Simulation summary

AuBiPb3S5 (Cm)
functional: rev-vdW-DF2
density: 7.82 g/cm³
energy relative to competing phases: 86 meV per atom